Computed values

| formula | system | functional | remark | result |
|---|---|---|---|---|
| bare a-Al₂O₃ surface | surface Al atom (bonded to 3 O, and to C of the adsorbate; level with the adsorbate-free surface's top heavy atom) beside reacted SiMe3(NMe2) (split into C4H12NSi (on Al and O) and CH3 (on Al)), coverage 0.90 per nm² | r2SCAN+rVV10 | one small patch, and a learned potential made the glass; other products may be lower | shortest bond length Al-O 1.72 Å; longest bond length Al-O 1.82 Å; bond length Al-C (to the adsorbate) 1.97 Å |
| amorphous SiO₂ with a surface OH density of 4.1 nm⁻² | Al atom (bonded to 3 O of the surface) of the adsorbed product of the step O-H* + (O)2AlMe* → (O)3Al* + CH4 (earlier: AlMe3 monomer binds at O-H and loses Me as CH4, then the grafted group loses Me as CH4 to another O-H), coverage 0.69 per nm² | r2SCAN+rVV10 | one small patch, and a learned potential made the glass; the surface is metastable, as it has a lower form; the product may have lower forms | shortest bond length Al-O (to the surface) 1.68 Å; longest bond length Al-O (to the surface) 1.73 Å; height above the adsorbate-free surface's top heavy atom -0.4 Å |